Calculated properties

Q: What does r2SCAN+rVV10 give for LiBrF6 [#12]?
A: The volume is 12.2 Å³ per atom.

Q: What does r2SCAN give for SnZn2GeAs4 [#82]?
A: The elastic constant (C16) is -0.4 GPa.

Task: estimate the r2SCAN shifted to the HSE06 gap result for GaBiSr2O6 [#14].
Answer: computed onset above band gap 0.45 eV, onset of direct absorption at 10 per μm 2.63 eV, direct absorption at 589 nm 0.0091 per μm and efficiency of an ideal solar cell 0.5 μm thick by direct absorption 11.4 %

Q: What does r2SCAN give for Bi2Pd3Sb [#63]?
A: The colour CIELAB (L*) is 86, the colour CIELAB (a*) is 2, the colour CIELAB (b*) is 9 and the colour CIELAB (C*) is 9.

Q: What does r2SCAN give for InAu6Ag5 [#71]?
A: The unscreened plasma energy of free electrons is 8.11 eV, the least unscreened plasma energy over polarisations is 7.91 eV, the plasmonic quality −ε1/ε2 at 633 nm is 3.3, the sunlight absorbed by an opaque piece is 17 %, the daylight through a 10 nm film is 49 % and the width of hyperbolic range is 0.00 eV.

Task: estimate the r2SCAN+U result for CaCuAs2O7 [P21/c].
Answer: nearest neighbours (As–O) 1.66 Å, nearest neighbours (Cu–O) 1.94 Å and nearest neighbours (Ca–O) 2.34 Å

Q: What does r2SCAN give for Ta6NbRu2 [C2/m]?
A: The states at the Fermi level per eV per atom of its element (Ta 5d) is 0.53, the states at the Fermi level per eV per atom of its element (Nb 4d) is 0.75 and the states at the Fermi level per eV per atom of its element (Ru 4d) is 0.32.

Q: What does r2SCAN+rVV10 give for Ga2EuTe4 [#66]?
A: The sizes of spin moments (with spin-orbit coupling, Eu) is 6.87 μB.

Task: estimate the r2SCAN result for Ca3SiP4 [#62].
Answer: energy of formation -1.00 eV per atom

Task: estimate the r2SCAN result for Y3Al3Si2 [Cmcm].
Answer: interband ε2 (3 eV) 14 and interband ε2 (5 eV) 8.6

Q: What does r2SCAN give for MoWV6 [#123]?
A: The states at Fermi level with spin-orbit coupling is 1.28 per eV per atom.

Task: estimate the r2SCAN result for Cu6Zn8Al [R-3].
Answer: resistivity times mean free path along worst axis 9.93 ×10⁻¹⁶ Ω m²

Task: estimate the r2SCAN+rVV10 result for Bi4Au3Pr3 [#220].
Answer: mean Bader basin volume (Pr) 21.7 Å³, mean Bader basin volume (Au) 26.0 Å³ and mean Bader basin volume (Bi) 31.7 Å³

Q: What does r2SCAN give for KNa3F4 [Cmmm]?
A: The distance to the next valence band is 0.01 eV.

Task: estimate the r2SCAN+U result for V2FeO4 [#88].
Answer: elastic constant (C11) 273 GPa, elastic constant (C12) 119 GPa, elastic constant (C13) 154 GPa, elastic constant (C33) 251 GPa, elastic constant (C44) 72.1 GPa and elastic constant (C66) 32.5 GPa

Q: What does r2SCAN+rVV10 give for AgNO2 [#5]?
A: The elastic constant (C44) is 5.4 GPa, the elastic constant (C55) is 7.6 GPa, the elastic constant (C66) is 11.3 GPa, the elastic constant (C15) is 6.5 GPa, the elastic constant (C25) is 16.0 GPa and the elastic constant (C35) is -0.5 GPa.

Task: estimate the r2SCAN result for Bi2SnZr6 [#189].
Answer: unscreened plasma energy of free electrons 1.64 eV, lowest plasmon 16.33 eV, plasmonic quality −ε1/ε2 at 633 nm 0.48, sunlight absorbed by an opaque piece 45 %, daylight through a 10 nm film 37 % and width of hyperbolic range 0.00 eV

Q: What does r2SCAN give for Pd2PbO4 [#88]?
A: The elastic constant (C16) is 22.1 GPa.

Q: What does r2SCAN+rVV10 give for GaHg2Br [#11]?
A: The states at the Fermi level per eV per atom of its element (Hg 5d) is 0.003, the states at the Fermi level per eV per atom of its element (Ga 4s) is 0.011, the states at the Fermi level per eV per atom of its element (Ga 4p) is 0.093 and the states at the Fermi level per eV per atom of its element (Br 4p) is 0.025.

Task: estimate the r2SCAN+rVV10 result for C28H20Cl2F10P2Pt [#2].
Answer: field gradient Vzz (P) -7.79 ×10²¹ V/m², field gradient's asymmetry (P) 0.85, field gradient Vzz (Cl) 24.8 ×10²¹ V/m², field gradient's asymmetry (Cl) 0.09, quadrupole coupling size (Cl) 49.0 MHz and highest NQR line (Cl) 24.5 MHz

Q: What does r2SCAN+rVV10 give for BaPdAs [I41md]?
A: The interband ε2 (0.5 eV) is 23, the interband ε2 (0.75 eV) is 20, the interband ε2 (1 eV) is 16, the interband ε2 (1.25 eV) is 11, the interband ε2 (1.5 eV) is 9.9 and the interband ε2 (2 eV) is 8.8.

Q: What does r2SCAN give for TlHSeO4 [#11]?
A: The energy of formation is -0.84 eV per atom.

Task: estimate the r2SCAN+rVV10 result for BiBa3As [#14].
Answer: gap slope with pressure -8.4 meV/GPa, computed gap slope with log volume 0.19 eV, computed least direct gap slope with log volume -0.29 eV and hydrostatic bulk modulus 22.5 GPa

Task: estimate the r2SCAN result for Zn2Ca2P3 [#12].
Answer: elastic constant (C46) -5.3 GPa

Task: estimate the r2SCAN result for VZrAgO5 [#15].
Answer: energy of formation -2.52 eV per atom

Q: What does r2SCAN+rVV10 shifted to the HSE06 gap give for C14H6Cl2F4N6 [#14]?
A: The refractive index at 589 nm (along b) is 1.94, the refractive index at 589 nm (at 6° from a) is 1.94 and the refractive index at 589 nm (nearly perpendicular to the ab plane) is 2.99.

Q: What does r2SCAN+U+rVV10 give for V3SBr7 [#8]?
A: The mean Bader basin volume (V) is 10.2 Å³, the mean Bader basin volume (S) is 27.4 Å³ and the mean Bader basin volume (Br) is 31.7 Å³.

Q: What does r2SCAN give for LaOSe [Cmce]?
A: The gap slope with pressure is 4.9 meV/GPa, the computed gap slope with log volume is -0.42 eV, the computed least direct gap slope with log volume is -1.22 eV and the hydrostatic bulk modulus is 86.7 GPa.

Task: estimate the HSE06 result for HgLi2P4O12 [#14].
Answer: computed least direct gap 5.27 eV, computed band gap with spin-orbit coupling 5.20 eV and computed least direct gap with spin-orbit coupling 5.20 eV

Task: estimate the r2SCAN result for Ru2MgB2 [#127].
Answer: states at the Fermi level per eV per atom of its element (Ru 4d) 0.73 and states at the Fermi level per eV per atom of its element (B 2p) 0.16

Q: What does r2SCAN give for Cu4RuZr5 [#123]?
A: The field gradient Vzz (Ru) is -1.68 ×10²¹ V/m², the field gradient's asymmetry (Ru) is 0.00, the quadrupole coupling size (Ru) is 18.7 MHz and the highest NQR line (Ru) is 5.60 MHz.

Task: estimate the r2SCAN result for CuPt5Fe4 [#123].
Answer: energy of formation -0.32 eV per atom